1. amorphous In-Zn oxide (In:Zn = 1:5), Zn atom (bonded to 4 O; 3.24 Å from the defect) at an O vacancy holding one H (charge -1; as H on metal; the missing O was bonded to 1 In and 3 Zn; nearest metals Zn at 1.7 Å, Zn at 1.9 Å, In at 2.1 Å, Zn at 2.6 Å and Zn at 2.9 Å): LAK on r2SCAN geometries (remark: such values missed their lab check; a learned potential made the glass; it may ionize in a larger cell; metals trap two of the electrons, and in HSE06 such forms are almost never as stable as charge +1; the sign means little, as η is near 1) ⁶⁷Zn quadrupolar coupling constant C_Q 19.6 MHz
2. a-Ga-Zn-O (cation ratio Ga:Zn = 1:5), Zn atom (with a share of the trapped electrons; neighbours O at 2.02, 2.02 and 2.07 Å; nearest metal Ga at 2.44 Å; 1.59 Å from the defect) at an O vacancy (charge 0; the missing O was bonded to 1 Ga and 3 Zn; nearest metals Ga at 1.5 Å, Zn at 1.6 Å, Zn at 2.7 Å, Zn at 2.8 Å and Zn at 3.1 Å): HSE06 on r2SCAN geometries (remark: such values missed their lab check; a learned potential made the glass) ⁶⁷Zn quadrupolar coupling constant C_Q -18.7 MHz, η<sub>Q</sub> 0.37